Simulation summary

Calculations on Rb3LiBe4As4 (space group P-3m1) with r2SCAN+rVV10 yield a volumetric mass density of 3.82 g/cm^3, an energy above the lowest-energy combination of other phases of 54 meV/atom and a cohesive energy Ec of 3.17 eV atom⁻¹.
Calculations on Y3PbB (space group Pm-3m) with r²SCAN yield a volumetric mass density of 6.28 g/cm^3, an energy above the lowest-energy combination of other phases of 30 meV/atom, a cohesive energy Ec of 4.83 eV atom⁻¹ and a D(EF) of 0.25 per eV per atom.
With PBEsol, from the elastic constants, we obtain for Li7PH4 (space group I4/mmm) a compressional wave speed in the polycrystal of 8.45 km/s, a polycrystalline transverse sound velocity of 5.60 km/s and a θD from the elastic constants Cij of 841 K.
Calculations on KAsSeS (space group Cm) with rev-vdW-DF2 yield a V/N of 27.9 A^3/atom.
As measured, U2Ti (P6/mmm) has a density of 15.22 g/cm³. With PBE, we obtain for U2Ti (space group P6/mmm) a volumetric mass density of 15.66 g/cm^3, an energy above the lowest-energy combination of other phases of -78 meV/atom, a cohesive energy Ec of 6.02 eV atom⁻¹ and a D(EF) of 1.70 per eV per atom.
Calculations on Sr2CaF6 (space group P3112) with r²SCAN yield a magnetization M of 0.00 Bohr magnetons per atom.
Calculations on ScNiSi (space group P-6m2) with r²SCAN yield a magnetization M of 0.00 Bohr magnetons per atom.
With r²SCAN, we obtain for MgNb2N4 (space group Fd-3m) a V/N of 12.2 A^3/atom.
Calculations on HgAuSBr (space group Pbcm) with r2SCAN+rVV10 yield a magnetization M of 0.00 Bohr magnetons per atom.
Calculations on BeNi2F9 (space group P1) with r2SCAN+U yield a heat of formation of -2.05 eV atom⁻¹.
With r2SCAN+rVV10, we obtain for MnCuAs (space group Pnma) a magnetization M of 0.00 Bohr magnetons per atom.
Calculations on MnFeAs (space group Pnma) with r²SCAN yield a heat of formation of -0.19 eV atom⁻¹.
With r2SCAN+U, we obtain for BaHoFe4O7 (space group C2) (remark: 4f moments left out) a magnetization M of 0.00 Bohr magnetons per atom.
With HSE06, we obtain for Li3As (space group P63/mmc) a computed smallest direct gap of 2.51 eV.
With r²SCAN, we obtain for Cs2Fe2AuO3 (space group R32) a V/N of 22.8 A^3/atom.
Calculations on PbZnF6 (space group R-3) with r²SCAN yield a magnetization M of 0.00 Bohr magnetons per atom.